Simulation summary

Within PBEsol+DMFT, a nanosheet of monoclinic CuF₃ (copper(III) fluoride) in C2/m (1 layer) is found to have a highest long-lived on-site d-electron moment in the paramagnetic (PM) phase of 1.797 μ_B and a max. instantaneous d moment of 1.845 μ_B.
Mg2NbIr in F-43m was studied in PBEsol+DMFT, where its highest long-lived on-site d-electron moment in the paramagnetic (PM) phase equals 0.000 μ_B and its max. instantaneous d moment equals 1.787 μ_B.
Ti substituting for Zr (site 1 of 2) in tetragonal ordered ZrIn₀.₅Al₀.₅ in I-4m2 (1 in 18) was studied in PBEsol+DMFT, where its highest long-lived on-site d-electron moment in the paramagnetic (PM) phase equals 0.192 μ_B and its max. instantaneous d moment equals 1.654 μ_B.
Within PBEsol+DMFT, Fe substituting for Zn in monoclinic Ba₂ZnO₃ in C2/c (1 in 4) is found to have a highest long-lived on-site d-electron moment in the paramagnetic (PM) phase of 3.799 μ_B and a max. instantaneous d moment of 3.829 μ_B.